DFT results

a-InGaZnO₄ cooled at a rate of 270 × 10¹² K/s, In atom (with a share of the trapped electrons; neighbours O at 2.13, 2.21, 2.25, 2.55 and 2.56 Å; nearest metal Ga at 2.62 Å; 2.05 Å from the defect) at an O vacancy holding one H (charge -1; as H on metal; the missing O was bonded to 1 In, 1 Ga and 2 Zn; nearest metals Zn at 1.8 Å, In at 2.0 Å, Ga at 2.2 Å, Zn at 2.3 Å and In at 3.4 Å); r2SCAN ΔSCF (remark: not checked against measurements; a learned potential made the glass; it may ionize in a larger cell; metals trap two of the electrons, and in HSE06 such forms are almost never as stable as charge +1; includes a lasting rearrangement of the glass; without the cell's charged background, about 0.2 eV higher per unit of positive charge); core-electron binding energy shift ΔCEBE of In 3d from the In mean in the defect-free film: -0.59 eV